Formula; Case; Theory; Remark; Result
unmodified copper (100); ordered monolayer of the alkyne C10H18 (R-C≡CH → RCC* + ½ H2, R = octyl), surface density 5.26 molecules per nm², 2 in each cell; r2SCAN+rVV10 on rev-vdW-DF2 geometries; "this kind of calculation missed its lab check; such changes were mostly too negative"; work function change upon coating -2.03 eV
bare Mo(110); ordered monolayer of the carboxylic acid C13H10O2 (R-COOH → RCOO* + ½ H2, R = biphenyl-4-yl), 4.77 molecules per nm², 2 per cell; optB88-vdW on rev-vdW-DF2 geometries; "this kind of calculation missed its lab check; such changes were mostly too negative; noisy by about 0.05 eV"; work function change upon coating -1.89 eV
clean Cu2O(111) surface; ordered monolayer of the phosphonic acid C18H39O3P (R-PO(OH)2 → RPO3H* + H*, R = octadecyl, H* on a surface anion), surface density 4.84 molecules per nm², 3 in each cell; optB88-vdW on rev-vdW-DF2 geometries; "this kind of calculation missed its lab check; such changes were mostly too negative; a non-stoichiometric surface may be more stable; not every molecule is bonded to the surface; protons moved, so the layer isn't quite the equation's product; includes a rearrangement of the surface"; coating-induced vacuum level shift without band bending -1.16 eV
α-quartz SiO2(0001) with 9.7 geminal silanols per nm²; ordered monolayer of the aminosilane C22H49NSi (O-H* + R-SiMe2(NMe2) → O-SiMe2R* + HNMe2, R = octadecyl), 2.44 molecules per nm², 2 per cell; r2SCAN+rVV10 on rev-vdW-DF2 geometries; "this kind of calculation missed its lab check; such changes were mostly too negative"; coating-induced vacuum level shift without band bending -0.97 eV
unmodified tungsten (110); ordered monolayer of the phosphonic acid C6H7O3P (R-PO(OH)2 → RPO3H* + ½ H2, R = phenyl), surface density 3.54 molecules per nm², 1 in each cell; rev-vdW-DF2; "this kind of calculation missed its lab check; such changes were mostly too negative"; work function change upon coating -2.27 eV
β-Si3N4(0001) surface bearing 6.0 OH and 6.0 NH per square nanometer; ordered monolayer of the silanetriol C11H26O3Si (O-H* + R-Si(OH)3 → O-Si(OH)2R* + H2O, R = undecyl), surface density 2 molecules per nm², 1 in each cell; optB88-vdW on rev-vdW-DF2 geometries; "this kind of calculation missed its lab check; such changes were mostly too negative; the silanes aren't cross-linked"; coating-induced vacuum level shift without band bending -0.26 eV
(001) face of bare monoclinic HfO2; ordered monolayer of the amine C10H6F17N (R-NH2 → RNH2*, R = 1H,1H,2H,2H-perfluorodecyl), surface density 2.53 molecules per nm², 2 in each cell; rev-vdW-DF2; "this kind of calculation missed its lab check; such changes were mostly too negative; includes a rearrangement of the surface"; coating-induced vacuum level shift without band bending -0.76 eV
unmodified ruthenium (0001); ordered monolayer of the amine C4H11N (R-NH2 → RNH2*, R = butyl), surface density 5.29 molecules per nm², 1 in each cell; optB88-vdW on rev-vdW-DF2 geometries; "this kind of calculation missed its lab check; such changes were mostly too negative; noisy by about 0.05 eV"; work function change upon coating -3.16 eV
bare rutile TiO2(110); ordered monolayer of the phosphonic acid C8H19O3P (R-PO(OH)2 → RPO3H* + H*, R = octyl, H* on a surface anion), surface density 5.23 molecules per nm², 2 in each cell; r2SCAN+rVV10 on rev-vdW-DF2 geometries; "this kind of calculation missed its lab check; sensitive to the slab's thickness; such changes were mostly too negative; not every molecule is bonded to the surface; protons moved, so the layer isn't quite the equation's product"; coating-induced vacuum level shift without band bending -1.13 eV
bare α-Al2O3(0001); ordered monolayer of the carboxylic acid C9H18O2 (R-COOH → RCOO* + H*, R = octyl, H* on a surface anion), 5.11 molecules per nm², 1 per cell; optB88-vdW on rev-vdW-DF2 geometries; "this kind of calculation missed its lab check; such changes were mostly too negative"; coating-induced vacuum level shift without band bending -0.44 eV
(-111) face of bare monoclinic ZrO2; ordered monolayer of the thiol C12H10S (R-SH → RS* + H*, R = biphenyl-4-yl, H* on a surface anion), surface density 2.25 molecules per nm², 1 in each cell; optB88-vdW on rev-vdW-DF2 geometries; "this kind of calculation missed its lab check; such changes were mostly too negative"; coating-induced vacuum level shift without band bending -0.52 eV
(2×1) phase of H on Si(100) with all dimers doubly occupied (one H per dimer atom); ordered monolayer of the alkyne C10H18 (Si-H* + R-C≡CH → Si-CH=CHR*, R = octyl), surface density 3.38 molecules per nm², 2 in each cell; BEEF-vdW on rev-vdW-DF2 geometries; "this kind of calculation missed its lab check; such changes were mostly too negative"; coating-induced vacuum level shift without band bending -0.91 eV